Computed values

YbRuSe<sub>3</sub> (Pnma)
functional: SevenNet-0 (machine-learned potential)
remark: doubtful: it relaxed to a cell whose proportions differ from the given one's by over 8%
lowest optical phonon at the zone centre (negative if imaginary): 41.21 cm⁻¹

MnGaGe (P4/nmm), spins alternating (100) planes
functional: r²SCAN
volume: 16.2 Å³ per atom